Computed values

Ti2Ru3Ga (110) surface [P4/mmm, #123], film thickness 8.6 Å by hybrid DFT (HSE06) => work function φ 4.52 eV
Li2TlMnBr6 (100) surface [P-1, #2], film thickness 15.6 Å by DFT-PBEsol (remark: doubtful: the cells may differ in a second way, such as a distortion that only some of them made, so their differences needn't come from the stated change) => E_vac − E_CBM 5.87 eV
rock-salt InAs, Au_i (q = 0), 32-atom supercell by DFT (LDA) => density of states N(E) averaged over approximately EF ± 0.4 eV 0.485 states/eV per atom
Hf3Fe2Ni [P4/mmm], neutral Hf vacancy (next to 8 Fe), 24-atom cell, from the pure elements by r2SCAN-L (remark: doubtful: it includes the strain energy of another functional's geometry) => E_form 3.65 eV